When Os at an interstitial site in diamond cubic silicon (charge -1, spin 1/2, about D2d symmetry, nucleus: Si with 4 Si at 2.35 to 2.36 Å, 5.95 Å from the atom with the most spin, mean of 4 alike) is calculated with HSE (remark: the isotropic part lacks core polarization), the smallest-magnitude principal value of the ²⁹Si hyperfine tensor is 3.21 MHz, the intermediate-magnitude principal value of the ²⁹Si hyperfine tensor is 3.66 MHz and the largest-magnitude principal value of the ²⁹Si hyperfine tensor is 4.04 MHz.